First-principles data

* LiTaO₃ [Pnma, orthorhombic]: HSE06 hybrid DFT total magnetic moment per atom 0.0 μ_B/atom
* PtCd [Pmma, orthorhombic]: r2SCAN meta-GGA total magnetic moment per atom 0.0 μ_B/atom
* KTiW3Si8N16 [P63/mmc]: r2SCAN meta-GGA total magnetic moment per atom 0.0 μ_B/atom
* RbB₄CN₃ [P-62m, hexagonal]: r2SCAN meta-GGA total magnetic moment per atom 0.0 μ_B/atom
* LuHf₂Pt₃Sn₂Bi [Cmc2₁, orthorhombic]: r2SCAN meta-GGA total magnetic moment per atom 0.0 μ_B/atom
* La₂SnO₂Cl [P4/nmm, tetragonal]: r2SCAN+rVV10 total magnetic moment per atom 0.0 μ_B/atom
* KPb₁₂MoS₁₄ [R-3, rhombohedral]: r2SCAN+rVV10 (remark: the magnetic order is undecided) total magnetic moment per atom 0.1 μ_B/atom
* V₆CoSi [Pm-3, cubic]: r2SCAN meta-GGA total magnetic moment per atom 0.0 μ_B/atom
* InP₂O₂N₃ [P2₁/c, monoclinic]: r2SCAN meta-GGA total magnetic moment per atom 0.0 μ_B/atom
* BiGeTe3 [Cmc21]: r2SCAN+rVV10 total magnetic moment per atom 0.0 μ_B/atom
* Mn₈PdSi₁₅O₄₀ [P-1, triclinic]: r2SCAN+U (remark: the magnetic order is undecided) total magnetic moment per atom 0.0 μ_B/atom
* Ti₃NbN₅ [Cmcm, orthorhombic]: r2SCAN meta-GGA total magnetic moment per atom 0.0 μ_B/atom
* La₂RuPdGe₂ [P-4m2, tetragonal]: r2SCAN meta-GGA total magnetic moment per atom 0.1 μ_B/atom
* ThNbC2 [Pnma]: r2SCAN meta-GGA total magnetic moment per atom 0.0 μ_B/atom
* RbLa4Sb3S2 [R3m]: r2SCAN+rVV10 total magnetic moment per atom 0.0 μ_B/atom
* Ca3C16Br2 [R-3m]: r2SCAN+rVV10 total magnetic moment per atom 0.0 μ_B/atom